First-principles data

## gaseous WBr4, name: tungsten tetrabromide
ωB97M-V//ωB97X-D3(BJ) results
remark: not checked against measurements
vertical ionization energy: 8.19 eV
adiabatic ionization energy (AIE): 8.00 eV
vertical EA: 1.92 eV
electron affinity E(optimized neutral) − E(optimized anion): 2.47 eV
anion VDE: 2.98 eV

## gaseous BMe2(PH3), name: dimethyl(phosphine)boron
B2GP-PLYP-D3(BJ)//ωB97X-D3(BJ) results
remark: not checked against measurements
vertical ionization energy: 5.95 eV
adiabatic ionization energy (AIE): 5.46 eV
electron affinity E(optimized neutral) − E(optimized anion): 0.28 eV
anion VDE: 2.24 eV

## gaseous V(OH)3, name: trihydroxovanadium
PBE0-D3(BJ)//ωB97X-D3(BJ) results
remark: not checked against measurements
vertical ionization energy: 8.46 eV
adiabatic ionization energy (AIE): 7.61 eV
vertical EA: 0.28 eV
electron affinity E(optimized neutral) − E(optimized anion): 0.87 eV
anion VDE: 1.54 eV

## gaseous SnCpCl3, name: trichloro(cyclopentadienyl)tin
B2GP-PLYP-D3(BJ)//ωB97X-D3(BJ) results
remark: not checked against measurements
vertical ionization energy: 9.02 eV
adiabatic ionization energy (AIE): 8.56 eV
vertical EA: 0.83 eV
electron affinity E(optimized neutral) − E(optimized anion): 2.08 eV
anion VDE: 3.35 eV

## gaseous RhCp(C2H4)2, name: (cyclopentadienyl)bis(ethylene)rhodium
ωB97M-V//ωB97X-D3(BJ) results
remark: not checked against measurements
vertical ionization energy: 7.38 eV
adiabatic ionization energy (AIE): 6.77 eV

## gaseous HfI2, name: hafnium diiodide
PBE0-D3(BJ)//ωB97X-D3(BJ) results
remark: not checked against measurements
vertical ionization energy: 7.62 eV
adiabatic ionization energy (AIE): 7.12 eV
electron affinity E(optimized neutral) − E(optimized anion): 1.43 eV

## gaseous SnF(OH), name: fluoro(hydroxo)tin
B2GP-PLYP-D3(BJ)//ωB97X-D3(BJ) results
remark: not checked against measurements
vertical ionization energy: 10.72 eV
adiabatic ionization energy (AIE): 10.29 eV
vertical EA: 0.54 eV
electron affinity E(optimized neutral) − E(optimized anion): 0.73 eV
anion VDE: 0.84 eV

## gaseous [NbCl5]2, name: niobium pentachloride dimer
PBE0-D3(BJ)//ωB97X-D3(BJ) results
remark: not checked against measurements
vertical ionization energy: 10.47 eV
adiabatic ionization energy (AIE): 9.58 eV
vertical EA: 3.40 eV
electron affinity E(optimized neutral) − E(optimized anion): 3.71 eV
anion VDE: 3.98 eV

## gaseous TaF2Cl3, name: trichlorodifluorotantalum
PBE0-D3(BJ)//ωB97X-D3(BJ) results
remark: not checked against measurements
vertical ionization energy: 12.01 eV
adiabatic ionization energy (AIE): 10.54 eV
vertical EA: 1.51 eV
electron affinity E(optimized neutral) − E(optimized anion): 2.25 eV
anion VDE: 2.72 eV

## gaseous AcOMe, name: methyl acetate
ωB97M-V//ωB97X-D3(BJ) results
vertical ionization energy: 10.45 eV
adiabatic ionization energy (AIE): 10.06 eV

## gaseous SiF(OMe)2, name: fluorodimethoxosilicon
B2GP-PLYP-D3(BJ)//ωB97X-D3(BJ) results
remark: not checked against measurements
vertical ionization energy: 8.38 eV
adiabatic ionization energy (AIE): 6.81 eV
vertical EA: 0.71 eV
electron affinity E(optimized neutral) − E(optimized anion): 1.59 eV
anion VDE: 2.48 eV

## gaseous MoH2F2, name: difluorodihydridomolybdenum
CCSD(T)//ωB97X-D3(BJ) results
remark: not checked against measurements; a ground state's spin is unsure
vertical ionization energy: 9.44 eV
adiabatic IP (cation undergoes rearrangement): 8.95 eV
vertical EA: 1.09 eV
electron affinity E(optimized neutral) − E(optimized anion): 1.45 eV
anion VDE: 2.22 eV